Computed values

formula & case & theory & remark & result \\
\hline
surface reaction CHC(O)CHCCHC_ads → CCHCCHCO_ads + CH_ads over Ru(0001) & - & optB88-vdW//rev-vdW-DF2 & not checked against measurements & ΔE$_{rxn}$ (species adsorbed separately) -0.77 eV \\
a-Si$_{3}$N$_{4}$ with 4.3 NH$_{2}$/nm² and 4.3 NH/nm² & reaction RuO4 → RuO4* (in which the surface's Si-N bond parts) at a full inhibitor layer of benzenethiol (bound by PhSH + NH2* → C6H5S* + NH3; 3.4 per nm²), less one molecule per cell,, 1.16 nm² of surface per supercell & optB88-vdW//r2SCAN+rVV10 & not checked against measurements; its edge-sharing tetrahedra may be unusually reactive; one patch of a glass that a learned potential made; other bonds change too; the slab has a lower form & ΔE, separated reactants → adsorbed products 0.68 eV \\